Simulation summary

formula	system	theory	remark	result
unmodified platinum (111)	ordered monolayer of the carboxylic acid C13H26O2 (R-COOH → RCOO* + ½ H2, R = dodecyl)	optB88-vdW on rev-vdW-DF2 geometries	not checked against measurements; a small difference, which magnifies errors	incremental reaction energy per added molecule (3.75 → 4.28 nm⁻², negative if exothermic) -1.8 eV; incremental reaction energy per added molecule (4.28 → 5.00 nm⁻², negative if exothermic) -1.2 eV
unmodified iridium (111)	ordered monolayer of the amine C6H7N (R-NH2 → RNH2*, R = phenyl)	r2SCAN+rVV10 on rev-vdW-DF2 geometries	not checked against measurements; a thicker slab probably binds a little more strongly; a small difference, which magnifies errors; at one density or more, not every molecule is bonded to the surface	incremental reaction energy per added molecule (3.93 → 4.49 nm⁻², negative if exothermic) -0.4 eV; incremental reaction energy per added molecule (4.49 → 5.24 nm⁻², negative if exothermic) -0.1 eV
bare tetragonal SrTiO3(001), TiO2-ended	ordered monolayer of the alcohol C10H5F17O (R-OH → RO* + H*, R = 1H,1H,2H,2H-perfluorodecyl, H* on a surface anion)	BEEF-vdW on rev-vdW-DF2 geometries	not checked against measurements; a small difference, which magnifies errors	incremental reaction energy per added molecule (1.65 → 2.20 nm⁻², negative if exothermic) -1.1 eV; incremental reaction energy per added molecule (2.20 → 3.30 nm⁻², negative if exothermic) -1.8 eV
unmodified nickel (111)	ordered monolayer of the sulfonic acid C4H10O3S (R-SO3H → RSO3* + ½ H2, R = butyl)	BEEF-vdW on rev-vdW-DF2 geometries	not checked against measurements; a small difference, which magnifies errors	incremental reaction energy per added molecule (3.21 → 3.85 nm⁻², negative if exothermic) 0.1 eV; incremental reaction energy per added molecule (3.85 → 4.81 nm⁻², negative if exothermic) -0.8 eV
uncoated TiN(100) substrate	ordered monolayer of the carboxylic acid C7H5F9O2 (R-COOH → RCOO* + ½ H2, R = 1H,1H,2H,2H-perfluorohexyl)	r2SCAN+rVV10 on rev-vdW-DF2 geometries	not checked against measurements; a small difference, which magnifies errors	incremental reaction energy per added molecule (2.80 → 3.20 nm⁻², negative if exothermic) -3.7 eV; incremental reaction energy per added molecule (3.20 → 3.74 nm⁻², negative if exothermic) -3.0 eV
unmodified copper (100)	ordered monolayer of the phosphonic acid C6H2F5O3P (R-PO(OH)2 → RPO3H* + ½ H2, R = pentafluorophenyl)	BEEF-vdW on rev-vdW-DF2 geometries	not checked against measurements; a small difference, which magnifies errors	incremental reaction energy per added molecule (2.63 → 3.16 nm⁻², negative if exothermic) -2.2 eV; incremental reaction energy per added molecule (3.16 → 3.94 nm⁻², negative if exothermic) -2.1 eV
bare WC(0001), ending in W	ordered monolayer of the carboxylic acid C13H26O2 (R-COOH → RCOO* + ½ H2, R = dodecyl)	rev-vdW-DF2	not checked against measurements; a small difference, which magnifies errors; at one density or more, a carboxylate has bent over, and binds through its carbon too	incremental reaction energy per added molecule (3.90 → 4.55 nm⁻², negative if exothermic) -3.5 eV; incremental reaction energy per added molecule (4.55 → 5.47 nm⁻², negative if exothermic) -3.5 eV
unmodified rhodium (111)	ordered monolayer of the phosphonic acid C6H7O3P (R-PO(OH)2 → RPO3* + H2, R = phenyl)	optB88-vdW on rev-vdW-DF2 geometries	not checked against measurements; a small difference, which magnifies errors	incremental reaction energy per added molecule (3.22 → 4.02 nm⁻², negative if exothermic) -1.8 eV; incremental reaction energy per added molecule (4.02 → 4.60 nm⁻², negative if exothermic) -1.0 eV